The (110) surface of MoPd8 [I4/mmm] (5.8 Å film) was studied in DFT (PBEsol), where its surface energy σ equals 1.76 J/m^2.
Neutral V_Sb in ScSbO₄ [P2₁/c] (24 atoms/cell) was studied in LAK, where its cell spin magnetic moment equals 5 Bohr magnetons and its max. atomic spin moment ms equals 0.991 Bohr magnetons.
V₃Ni [Pm-3n] was studied in SevenNet-0 (machine-learned potential), where its longitudinal acoustic velocity (polycrystalline average) equals 5.595 km s⁻¹, its transverse elastic wave velocity in the polycrystal equals 2.475 km s⁻¹ and its Debye temperature from elastic constants equals 355.4 K.
Within vdW-DF2, ordered Ga₀.₅Al₀.₅P₀.₅As₀.₅ [Cm] is found to have an average volume per atom of 23.6 Å³/atom.
Hg substituting for In (site 2 of 3) in YSc3In3N7 [Cm] (1 in 9) was studied in r2SCAN meta-GGA, where its unit cell dimension a equals 14.38 Å, its cell parameter along the b axis equals 3.297 Å, its c lattice constant equals 7.960 Å, its average distance from the dopant site to its 6 nearest neighbors equals 2.458 Å and its ΔV/V (per-atom volumes) equals 0.622 %.
Within MACE-MPA-0 (machine-learned potential), Fe₂PtNi [R-3m] is found to have an average volume per atom of 13.1 Å³/atom.
Sc₄CuC₂Sb [P-6m2] was studied in HSE06 hybrid DFT, where its density of electronic states g(E) within roughly 0.4 eV on either side of the Fermi level equals 0.409 states/eV per atom.
Within PBEsol+DMFT, FeNiGa2 [P4/mmm] is found to have a largest long-lived d-shell local moment in the paramagnetic state of 0.463 Bohr magnetons and a largest instantaneous d-shell magnetic moment of 1.766 Bohr magnetons.